According to r2SCAN, the (100) surface of LaCu2GaSn (space group P4/nmm) (10.9 Å film) (remark: doubtful: the cells may differ in a second way, such as a distortion that only some of them made, so their differences needn't come from the stated change) has a workfunction of 3.97 eV.

According to HSE06, PtAg2Cu3(11-20) surface (space group R3m) (thickness t = 6.8 Å) has a workfunction of 4.34 eV.

According to HSE12, hexagonal ZrO(10-11) surface (thickness t = 5.2 Å) has a workfunction of 3.08 eV.

According to r2SCAN+rVV10, the (10-10) surface of Y3NiSn5 (space group P-62m) (19.9 Å film) has a workfunction of 3.39 eV.

At the SG4 level, Li substituting for Ge (3-fold site) in a sheet of Ge2SeTe (5.56% Li) (remark: doubtful) shows a workfunction of 4.19 eV.

According to r2SCAN, PdNi3B2(110) surface (space group Fmm2) (thickness t = 3.7 Å) has a workfunction of 4.73 eV.

At the optB86b-vdW level, YCu4P2(001) surface (space group P42/mnm) (thickness t = 5.6 Å) shows a workfunction of 4.32 eV.

According to r2SCAN, the (100) surface of Hf2TiN3 (space group P21/m) (10.8 Å film) has a workfunction of 3.93 eV.